DFT results

formula & case & method & shortest Al–Ru bond length [Å] & maximum Al–Ru bond length [Å] & Al-Al bond length (min) [Å] & longest Al–Al bond [Å] & aluminum–nitrogen bond distance to the adsorbate [Å] & aluminum–carbon bond distance to the adsorbate [Å] \\
\hline
bare, unpassivated (110) RuAl & surface Al atom (bonded to 6 Ru and 3 Al, and to N and C of the adsorbate; 0.3 Å below the adsorbate-free surface's top heavy atom) beside intact adsorbed pyridine, coverage 1.00 per nm² & r²SCAN+rVV10 & 2.39 & 2.59 & 2.75 & 3.00 & 2.10 & 2.17 \\